First-principles data

Q: What does r2SCAN meta-GGA give for a near-interfacial C_i defect in the SiO2-on-4H-SiC(1-100) structure (0.6 Å into the amorphous SiO2 from interface 2, bonded to 1 C + 1 O at charge +2, bonded to 1 C + 2 Si at charge -2) (remark: one site in one model; the same calculation in HSE06 missed its lab check)?
A: The thermodynamic transition level ε(+2/+1) relative to the 4H-SiC valence band maximum is 0.01 eV, the thermodynamic transition level ε(+1/0) relative to the 4H-SiC valence band maximum is 1.23 eV and the thermodynamic transition level ε(0/-1) relative to the 4H-SiC valence band maximum is 2.46 eV.

Q: What does rev-vdW-DF2 with HSE06 band edges give for tungsten on the magnesium site (W_Mg) in ordered Mg0.5Zn0.5O (No. 26) (an ordered alloy, with the pure elements as reservoirs) (remark: an unsure finite-size correction; not checked against measurements)?
A: The E_form (EF at midgap) is 3.44 eV and the ground-state defect charge for EF − EV = Eg/2 is 3 e.

Task: estimate the r2SCAN meta-GGA result for Ta migration by the interstitial mechanism in cubic BAs (F-43m) (path: the lowest for long-range travel, charge +1) (remark: not checked against measurements).
Answer: migration barrier 3.06 eV, volume of migration, defined as +∂Em/∂p 4.3 Å³, strain derivative of the migration barrier for biaxial strain in the (001) plane (tensile positive), minimum over orientations -182 meV/%, dE_m/dε for in-plane biaxial strain, (001) plane (ε > 0 in tension, max. over orientations) 123 meV/%, smallest signed change in migration barrier per unit tensile strain over all orientations, uniaxial stress along [110] -144 meV/% and (∂Em/∂ε)_max over orientations, uniaxial stress along [110], tension positive 90 meV/%

Q: What does r2SCAN meta-GGA give for the iron-beryllium pair (Fe_Ga–Be_i) in GaN (charge +1, Cs symmetry)?
A: The average Be–N bond length over 2 bonds to the defect Be is 1.642 Å and the net μ_spin is 4 μ_B.

Task: estimate the r2SCAN+rVV10 result for the reaction O-H* + O-Ti(C5Me5)(OMe)2* → (O)2Ti(C5Me5)(OMe)* + MeOH (later ligand exchange; following O-H* + Ti(C5Me5)(OMe)3 → O-Ti(C5Me5)(OMe)2* + MeOH; the grafted Ti is bonded to one O of the surface) on a-SiO2 surface with an areal OH density of 4.1 × 10¹⁴ cm⁻² (1.45 nm² cell) (remark: one patch of a glass that a learned potential made; so low a frequency is only rough).
Answer: lower limit of the transition-state imaginary vibrational frequency 104 cm^-1

Task: estimate the r2SCAN on r2SCAN+rVV10 geometries result for a surface O atom (bonded to H and Hf, and to B of the adsorbate; donating an H bond to O; 1.2 Å below the adsorbate-free surface's top heavy atom) beside intact adsorbed BMe3 on amorphous HfO2 with 6.7 OH per nm² (coverage 0.84 per nm²) (remark: one small patch, and a learned potential made the glass).
Answer: Bader charge on O in the ground state -1.40 e and Bader charge of O with the core hole (hole charge included) -0.86 e

Task: estimate the PBEsol on HSE06 geometries result for Zn on Ge's site in rutile GeO2 (P42/mnm) (charge -1, spin 1/2, about D2h symmetry, nucleus: O with 2 Ge at 1.84 to 1.87 Å and 1 Zn at 1.95 Å, 1.95 Å from the atom with the most spin, mean of 4 alike) (remark: not a gapped ground state in this method).
Answer: isotropic ¹⁷O HFCC -20.9 MHz, A_dip(¹⁷O) (A∥ = A_iso + 2A_dip) -18.3 MHz, e²qQ/h for ¹⁷O 7.79 MHz and spin-up minus spin-down electron count in the atom's Voronoi cell 0.125 electrons

Q: What does ωB97M-V//ωB97X-D3(BJ) give for the gas-phase reaction GeH2(NH2)2 + NH3 → GeH(NH2)3 + H2?
A: The reaction enthalpy ΔHr (298 K) is -14.1 kJ mol⁻¹, the reaction free energy ΔG at 100 °C and 1 bar is -3.0 kJ mol⁻¹, the reaction free energy ΔG at 200 °C and 1 bar is -0.6 kJ mol⁻¹, the reaction free energy ΔG at 300 °C and 1 bar is 1.3 kJ mol⁻¹ and the reaction free energy ΔG at 400 °C and 1 bar is 2.9 kJ mol⁻¹.

Q: What does r2SCAN+rVV10//rev-vdW-DF2 give for the reaction Ru(C2H5)Cl3* + H* → RuCl3* + C2H6* on Al/Ru-terminated RuAl(110) (remark: the same calculation in rev-vdW-DF2 missed its lab check; the saddle is only one stage's, and another may be higher; DFT didn't follow the whole path; the slab's lower magnetic state isn't used)?
A: The barrier height from the separately adsorbed reactants is 1.01 eV.

Q: What does r2SCAN meta-GGA give for (111) cleavage through a layer of substitutional Cu on Co sites in CoSi2 (No. 225) (fluorite-type structure, 2.05 Cu per nm² or 1 per 4 primitive cells of the plane, neutral cell, cut between atomic planes 1.53 Å apart, with Si outermost on both sides) (remark: not checked against measurements)?
A: The change in relaxed ideal work of fracture per Cu atom (energy at the new surface minus that in the bulk, negative if embrittling) is -0.42 eV, the relative change in relaxed work of separation with respect to the pure crystal is -4.1 % and the energy per unit cross-sectional area to cleave into two relaxed surfaces is 3.22 J m⁻².

Q: What does RPBE at r2SCAN's lattice give for the magnesium-phosphorus pair (Mg_In–P_In) in InP (charge 0, C1 symmetry, local vibrational mode: the highest of 12 found about its light atoms) (remark: further local modes may be missing)?
A: The ω_harm (64-site cell, 1 k-point) is 373 cm^-1.

Task: estimate the r2SCAN+rVV10 result for InMe3 adsorbed on a free monolayer of MoSe2 (coverage 0.66 per nm², intact).
Answer: surface preparation energy (distortion to the adsorption geometry) 0.00 eV, distortion energy of the adsorbate, E_dist,ads 0.04 eV, interaction energy between the distorted adsorbate and distorted surface -0.61 eV and nonlocal correlation contribution to the adsorption energy (dispersion) -0.36 eV

Task: estimate the r2SCAN-D4//rev-vdW-DF2 result for the Se2Cl2 crystal (molecular crystal, space group P21/c, 4 formula units per primitive cell) (remark: the same calculation in rev-vdW-DF2 missed its lab check on differences between like compounds; melting and decomposition are ignored; the crystal's bond lengths may be wrong, to judge by measurements).
Answer: log10(p_vap/Pa) at -25 °C 2.3, log10(p_vap/Pa) at 25 °C 4.4, log10(p_vap/Pa) at 75 °C 5.8 and temperature giving 1 Torr saturation vapor pressure over the solid 245 K

Q: What does r2SCAN meta-GGA give for a Ga atom (bonded to 4 O; 3.74 Å from the defect) at an O vacancy holding one H (charge +1; as H on metal; the missing O was bonded to 3 Ga; nearest metals Ga at 1.9 Å, Ga at 2.0 Å, Ga at 2.3 Å, Ga at 3.4 Å and Ga at 3.4 Å) in amorphous Ga-Zn mixed oxide with a molar Ga-to-Zn ratio of 5:1 (remark: not checked against measurements; a learned potential made the glass; without the cell's charged background, about 0.2 eV higher per unit of positive charge; with the core hole its sign may differ)?
A: The initial-state Ga 1s core-level binding energy shift relative to the Ga average in the defect-free film is 0.04 eV and the initial-state gallium 1s core-electron binding energy minus that of the same atom without the defect is 0.33 eV.

Task: estimate the optB88-vdW//rev-vdW-DF2 result for the surface reaction MoOF4_ads → MoF4_ads + O_ads on Mo(110) with 23.2 × 10¹⁴ cm⁻² of preadsorbed B (1.12 nm² cell) (remark: the same calculation in rev-vdW-DF2 missed its lab check on clean surfaces' barriers; DFT didn't follow the whole path).
Answer: transition-state energy referenced to the vapor-phase reactant -0.40 eV and TS energy shift, covered minus clean surface, gas-referenced 3.18 eV

Task: estimate the r2SCAN molecular dynamics result for the recoil ejection of SiBr from the surface of (111)-oriented Si slab terminated with one H per top atom and then given 7.8 Br-for-H substitutions per nm² (kick along the outward normal to the group SiBr as a whole, which has 3 Si-Si bonds to the surface and whose Si lies 2.23 Å below the highest atom, 1.15 nm² cell at 0 K) (remark: not checked against measurements).
Answer: outward E_kin of SiBr after escape (estimate for 16.16 eV recoil) 6.07 eV, outward E_kin of SiBr after escape (estimate for 17.07 eV recoil) 7.39 eV and outward E_kin of SiBr after escape (estimate for 21.25 eV recoil) 13.03 eV